First-principles data

alpha-quartz GeO2 (P3221), (0001) surface, 9.5 Å film / r2SCAN+D3(BJ) (remark: doubtful: it includes the strain energy of another functional's geometry) / γ$_{surf}$: 0.96 J m-2